First-principles data

NbAg<sub>3</sub>SeTe<sub>3</sub> (space group R3m), Cm order with 50% unlike pairs by r2SCAN => energy relative to the R3m order 0.002 meV/atom
ordered Mo<sub>0.75</sub>W<sub>0.25</sub>Se<sub>2</sub> (space group Cm) by r2SCAN+D3(BJ) => energy relative to the R3m order 0.000 meV/atom
ordered Hg<sub>0.5</sub>Zn<sub>0.5</sub>Se (space group P-4m2), Pm order with 67% unlike pairs by PET-OMat-S (machine-learned potential) => energy relative to the R3m order -13.75 meV/atom
Au<sub>3</sub>Na<sub>2</sub>KAsP (space group Cm), Cm order by PBEsol => energy relative to the R3m order 0.360 meV/atom
Ga3AlN3P (space group R3m), Cm order with 50% unlike pairs by HSE12 (remark: doubtful: it includes the strain energy of another functional's geometry) => energy relative to the R3m order -0.009 meV/atom
TaRb<sub>3</sub>SeTe<sub>3</sub> (space group Cmc2<sub>1</sub>), Cm order with 40% unlike pairs by PET-OMat-S (machine-learned potential) (remark: doubtful: the cells may differ in a second way, such as a distortion that only some of them made, so their differences needn't come from the stated change) => energy relative to the R3m order -1.848 meV/atom
ordered InAs<sub>0.5</sub>Sb<sub>0.5</sub> (space group F-43m) by SCAN (remark: doubtful: it includes the strain energy of another functional's geometry) => energy relative to the R3m order 0.033 meV/atom
LaSrAsSe (space group P2/m) by HSE06 => energy relative to the R3m order 19.54 meV/atom
Fe<sub>3</sub>TiHfSb<sub>2</sub> (space group Cm), Cm order by LC-ωPBE (remark: doubtful: it includes the strain energy of another functional's geometry) => energy relative to the R3m order 16.56 meV/atom
ordered W<sub>0.5</sub>Mo<sub>0.5</sub>O<sub>3</sub> (space group P3m1), P3m1 order with 67% unlike pairs by HSE06 => energy relative to the R3m order -0.335 meV/atom
InAgSe<sub>2</sub> (space group R3m), Pm order with 50% unlike pairs by HSE12 (remark: doubtful: it includes the strain energy of another functional's geometry) => energy relative to the R3m order -0.094 meV/atom
Be3ZnTe3S (space group Imm2), Cm order with 42% unlike pairs by HSE12 (remark: doubtful: it includes the strain energy of another functional's geometry) => energy relative to the R3m order 6.795 meV/atom